Simulation summary

Formula & System & Theory & Remark & co-adsorption energy of both molecules before reaction, negative if bound [eV] & net reaction energy including product desorption, from separated reactants to separated products [eV] & Overall reaction energy at the best site found, separated reactants to separated products [eV] & Reaction energy excluding product desorption (separated reactants to adsorbed products) [eV] & Energy required to desorb the gaseous product [eV] \\
\hline
α-cristobalite SiO$_{2}$(101) with single silanols (one OH per surface Si) at 4.9 per nm² & reaction O-H* + SiMe3Cl + NMe3 → O-SiMe3* + NMe3·HCl (first ligand exchange), 1.63 nm² cell & RPBE//r2SCAN+rVV10 & not checked against measurements & -0.20 & -0.34 & -0.31 & 0.19 & -0.53 \\